First-principles data

When Cu₂WO₄ [C2/c, monoclinic] is calculated with r2SCAN+U+rVV10, the bulk modulus B0 is 76 GPa.

We ran DFT (r2SCAN) on GeSiSb₂As₂ [P3m1, trigonal] and found that its volume per atom is 29.2 Å³/atom.

When Cu₄Mg₈Al₃GeSe₁₆ [Cm, monoclinic] is calculated with r2SCANh, the calculated Eg is 0.56 eV.

When GdFeO3-type SmTiO₃ is calculated with hybrid DFT (HSE06) (remark: 4f levels left out), the calculated Eg is 1.96 eV.

We ran r2SCAN+rVV10 on Sc₂Ge₃Cl [Cmcm, orthorhombic] and found that its mass per unit volume is 5.14 g/cm^3, its energy relative to competing phases is 60 meV atom⁻¹, its cohesive energy of the solid is 4.66 eV per atom and its density of states at the Fermi level is 0.25 per eV per atom.

When Ti2Nb4Cd4Al2C3 [P-3m1] is calculated with r2SCAN+rVV10, the volume per atom is 15.7 Å³/atom.

We ran the study of doping limits (r2SCAN+rVV10, against HSE06's band edges) on CsAc₃Sb₂Te₂ [R3̄m, rhombohedral] and found that its p-type doping limit relative to the valence band maximum is 0.35 eV and its n-type doping limit below the conduction band minimum is -0.83 eV.

We ran r2SCAN+rVV10 on the (011̄8) facet of Th₄Ge₃Bi [R3̄m, rhombohedral] and found that its surface energy per unit area is 1.04 J m-2.